Computed values

ZnAlSbTe (R3m)
functional: r2SCAN
crystallographic density Dx: 4.88 g/cm³
energy above the convex hull of competing phases: 9 meV atom⁻¹
cohesive energy (E_coh): 2.88 eV atom⁻¹

Ba₂Ho(BO₃)₂Cl (P2₁/m)
functional: HSE06
remark: 4f levels left out
calculated minimum direct energy gap: 5.98 eV

CsSnI₃ (cesium tin iodide) (Pnma)
functional: r2SCAN
net magnetic moment μ: 0.00 Bohr magnetons per atom

Tl5Re6Se8Cl7 (R3c)
functional: r²SCAN+rVV10
enthalpy of formation: -0.84 eV atom⁻¹

Ti4CuGa5 (P4/mmm)
functional: r2SCAN
surface energy weighted by Wulff facet area fractions: 1.47 J/m²
flatness of the equilibrium crystal shape: 1.013
crystal elongation from the Wulff construction: 1
Wulff crystal sphericity: 0.93
formation energy of a 5 nm nanoparticle: -0.256 eV atom⁻¹

(110) ordered ZnSnSb₁.₅P₀.₅ surface (C2)
functional: r2SCAN
remark: may be polar
specific surface energy: 0.59 J/m²

(01-12) SrMg₇Zn₄O₁₂ surface (P3m1)
functional: r2SCAN
specific surface energy: 1.12 J/m²

BiAlTe (Pnma), start: r²SCAN
functional: GW (G₀W₀@r²SCAN)
calculated band gap Eg: 1.68 eV